First-principles data

Ti3Cr2Si2C7 in R3m, #160, in the Ti3Mo2Si2C7 lattice; r2SCAN+rVV10; DOS within ~0.4 eV of E_F: 0.161 states/eV per atom; electron spin polarization in an energy window around E_F: 44.92 %; maximum local spin moment: 2.032 μ_B
La6SnPbO4 in Cmmm; revTPSS; DOS within ~0.4 eV of E_F: 0.440 states/eV per atom
TiMoGe2Si2 in F222; PBEsol; DOS within ~0.4 eV of E_F: 0.419 states/eV per atom; highest zone-center phonon frequency of the computed cell: 397.9 1/cm
Ti4GeSi7 in P4mm, #99, in the W4GeSi7 lattice; HSE12s+SOC; DOS within ~0.4 eV of E_F: 0.654 states/eV per atom
MgZnTe2 in P-31m, #162; LDA; DOS within ~0.4 eV of E_F: 0.278 states/eV per atom
Nb2VWAl2 in C2/m; HSE06; DOS within ~0.4 eV of E_F: 0.510 states/eV per atom; highest zone-center phonon frequency of the computed cell: 527.0 1/cm; energy of mixing ΔE_mix (reference states: NbVAl and NbWAl, both in space group Imma): -16.99 meV atom⁻¹
V5Fe3 in Cmmm, #65; r2SCAN (remark: doubtful: the cells may be in different spin or electronic states, so their differences needn't come from the stated change); DOS within ~0.4 eV of E_F: 0.715 states/eV per atom; highest zone-center phonon frequency of the computed cell: 302.6 1/cm
In6N3S2O in C2/m, #12; PBEsol; DOS within ~0.4 eV of E_F: 0.253 states/eV per atom
TaTiN2 in P31m, #157; PBEsol; DOS within ~0.4 eV of E_F: 0.413 states/eV per atom; G_VRH: 149.1 GPa; E_Hill: 380.3 GPa; elastic constant C11: 475.6 GPa; elastic constant C12: 217.2 GPa; elastic constant C13: 137.7 GPa
In2PSb in C2/m, #12; r2SCAN; DOS within ~0.4 eV of E_F: 0.428 states/eV per atom
gray tin (tin); r2SCAN; DOS within ~0.4 eV of E_F: 0.054 states/eV per atom
Mo3Ta2NbC6 in P-3m1, #164; r2SCAN; DOS within ~0.4 eV of E_F: 0.447 states/eV per atom
BaCaNb2B8 in Immm; r2SCAN+SOC; DOS within ~0.4 eV of E_F: 0.264 states/eV per atom
Sr2MgCd3In2Sn2 in C2, #5; PBEsol; DOS within ~0.4 eV of E_F: 0.266 states/eV per atom; highest zone-center phonon frequency of the computed cell: 225.3 1/cm; energy of mixing ΔE_mix (reference states: SrMg2InSn and SrCd2InSn, both in space group I4mm): -5.967 meV atom⁻¹
Sr7CaP4 in R3m, #160; HSE06; DOS within ~0.4 eV of E_F: 0.388 states/eV per atom
NbVN2 in P-6, #174; LDA (VWN); DOS within ~0.4 eV of E_F: 0.211 states/eV per atom